compound  symmetry  theory  remark  result
WMo  Cmmm  r2SCAN meta-GGA  -  elongation of the equilibrium shape 1.01; flatness of the equilibrium shape 1; share of the equilibrium shape on its main form of face 29 %; mean surface energy of the equilibrium shape 3.37 J/m²; formation energy of a 5 nm particle 0.413 eV per atom; sphericity of the equilibrium shape 0.96
Ga4SnSb2Te  #121  r²SCAN+rVV10  -  elongation of the equilibrium shape 1.03; flatness of the equilibrium shape 1; share of the equilibrium shape on its main form of face 34 %; mean surface energy of the equilibrium shape 0.687 J/m²; formation energy of a 5 nm particle -0.030 eV per atom; sphericity of the equilibrium shape 0.96
TiSe5  #63  r²SCAN+D4  -  elongation of the equilibrium shape 1.31; flatness of the equilibrium shape 2.96; share of the equilibrium shape on its main form of face 56 %; mean surface energy of the equilibrium shape 0.25 J/m²; formation energy of a 5 nm particle -0.585 eV per atom; sphericity of the equilibrium shape 0.72
Sc2Fe3Al  P63/mmc  r2SCAN meta-GGA  -  elongation of the equilibrium shape 1; flatness of the equilibrium shape 1.04; share of the equilibrium shape on its main form of face 30 %; mean surface energy of the equilibrium shape 1.874 J/m²; formation energy of a 5 nm particle -0.038 eV per atom; sphericity of the equilibrium shape 0.98
La5B2N6  #12  r2SCAN meta-GGA  -  elongation of the equilibrium shape 1.12; flatness of the equilibrium shape 1.022; share of the equilibrium shape on its main form of face 26 %; mean surface energy of the equilibrium shape 1.08 J/m²; formation energy of a 5 nm particle -1.398 eV per atom; sphericity of the equilibrium shape 0.91
Zn3WO6  R3  r2SCAN meta-GGA  with most of the surface rearranged  elongation of the equilibrium shape 1
HfTiN2  #123  r2SCAN meta-GGA  -  elongation of the equilibrium shape 1.05; flatness of the equilibrium shape 1; share of the equilibrium shape on its main form of face 67 %; mean surface energy of the equilibrium shape 1.583 J/m²; formation energy of a 5 nm particle -1.728 eV per atom; sphericity of the equilibrium shape 0.81
tetragonal pentavanadium trisilicide  -  r2SCAN meta-GGA  -  elongation of the equilibrium shape 1; flatness of the equilibrium shape 1.119; share of the equilibrium shape on its main form of face 28 %; mean surface energy of the equilibrium shape 2.61 J/m²; formation energy of a 5 nm particle -0.366 eV per atom; sphericity of the equilibrium shape 0.98
Y4TeS3  #194  r2SCAN meta-GGA  -  elongation of the equilibrium shape 1.09; flatness of the equilibrium shape 1; share of the equilibrium shape on its main form of face 53 %; mean surface energy of the equilibrium shape 0.87 J/m²; formation energy of a 5 nm particle -1.937 eV per atom; sphericity of the equilibrium shape 0.95
FeIrO4  #109  r2SCAN meta-GGA  -  elongation of the equilibrium shape 1.147; flatness of the equilibrium shape 1; share of the equilibrium shape on its main form of face 38 %; mean surface energy of the equilibrium shape 1.37 J/m²; formation energy of a 5 nm particle -1.066 eV per atom; sphericity of the equilibrium shape 0.94
Sc6Se5S  #12  r2SCAN meta-GGA  -  elongation of the equilibrium shape 1.01; flatness of the equilibrium shape 1.001; share of the equilibrium shape on its main form of face 67 %; mean surface energy of the equilibrium shape 0.60 J/m²; formation energy of a 5 nm particle -1.771 eV per atom; sphericity of the equilibrium shape 0.81
Mn3Pt12In  #123  r2SCAN meta-GGA  -  elongation of the equilibrium shape 1; flatness of the equilibrium shape 1.16; mean surface energy of the equilibrium shape 1.72 J/m²; formation energy of a 5 nm particle -0.277 eV per atom; sphericity of the equilibrium shape 0.92
Sr5Bi3  #193  r²SCAN+rVV10  -  elongation of the equilibrium shape 1; flatness of the equilibrium shape 1.17; share of the equilibrium shape on its main form of face 28 %; mean surface energy of the equilibrium shape 0.667 J/m²; formation energy of a 5 nm particle -0.899 eV per atom; sphericity of the equilibrium shape 0.96
PbSn3  #115  r²SCAN+rVV10  with most of the surface rearranged  elongation of the equilibrium shape 1; flatness of the equilibrium shape 1.04; share of the equilibrium shape on its main form of face 26 %; mean surface energy of the equilibrium shape 0.64 J/m²; formation energy of a 5 nm particle 0.266 eV per atom; sphericity of the equilibrium shape 0.97
In2BiSb  #122  r²SCAN+rVV10  -  elongation of the equilibrium shape 1.01; flatness of the equilibrium shape 1; share of the equilibrium shape on its main form of face 53 %; mean surface energy of the equilibrium shape 0.50 J/m²; formation energy of a 5 nm particle 0.026 eV per atom; sphericity of the equilibrium shape 0.94
Ni4Au2Si7  #12  r²SCAN+rVV10  -  elongation of the equilibrium shape 1.06; flatness of the equilibrium shape 1.021; share of the equilibrium shape on its main form of face 11 %; mean surface energy of the equilibrium shape 1.75 J/m²; formation energy of a 5 nm particle -0.153 eV per atom; sphericity of the equilibrium shape 0.95